DFT results

HSE06 predicts that CsPtTeO6 [P312] has a theoretical band gap of 1.1 eV.
r²SCAN predicts that monoclinic Na₃LaU₂N₆ [#12] has an effective mass of electrons along the crystallographic b axis of 3.3 m_e, an electron effective mass along a direction 23° from [101] of 5.1 m_e and an electron effective mass along a direction 19° from [101̄] of 23 m_e.
r2SCAN + SOC gives Cs4BrClF2 [P2/m] a spin-splitting energy ΔE (VB) of 0.00 meV, a coefficient α of the SOC-induced valence-band spin splitting of 0.00 eV Å, a conduction-band spin splitting of 0.00 meV and a conduction-band spin-splitting coefficient α of 0.00 eV Å.
HSE06 predicts that orthorhombic Tl₂BiF₅ [#71] has a theoretical smallest direct gap of 4.74 eV, a theoretical band gap with SOC of 3.95 eV and a theoretical spin-orbit-corrected direct band-gap energy of 3.96 eV.
r²SCAN gives hexagonal TiAuIn [#194] a reflectance at 450 nm of 44 %, a reflectance at 550 nm of 43 %, a reflectance at 633 nm of 45 % and a reflectance at 650 nm of 46 %.
r²SCAN predicts that monoclinic CrNpOS₂ [#12] has an orbital-resolved DOS at E_F for Cr 3d (eV⁻¹ per Cr atom) of 0.009, an orbital-resolved DOS at E_F for Np 6d (eV⁻¹ per Np atom) of 0.002, an orbital-resolved DOS at E_F for Np 5f (eV⁻¹ per Np atom) of 0.12, an orbital-resolved DOS at E_F for O 2p (eV⁻¹ per O atom) of 0.007 and an orbital-resolved DOS at E_F for S 3p (eV⁻¹ per S atom) of 0.004.
r²SCAN gives monoclinic Ba₃Au₂Ga₄ [#12] a mean Ba Bader volume of 29.1 Å3, a mean Au Bader volume of 32.9 Å3 and a mean Ga Bader volume of 26.2 Å3.
r²SCAN gives SrSiF6 [R-3m] an energy separation between the two highest valence bands of 0.63 eV.